Computed values

Compound	Space group	Functional	Result
C20H26N4O6S2	#2	r2SCAN+rVV10	number of electrons in occupied 2p states per C atom 2.8; VBM-referenced center of mass of the occupied C 2p partial DOS -5.14 eV; number of electrons in occupied 1s states per H atom 0.6; VBM-referenced center of mass of the occupied H 1s partial DOS -6.01 eV; number of electrons in occupied 2p states per O atom 4.7; VBM-referenced center of mass of the occupied O 2p partial DOS -3.78 eV
YInGa2S6	C2/c	DFT (r2SCAN)	number of electrons in occupied 4p states per Ga atom 1.6; number of electrons in occupied 3p states per S atom 4.7; VBM-referenced center of mass of the occupied S 3p partial DOS -2.22 eV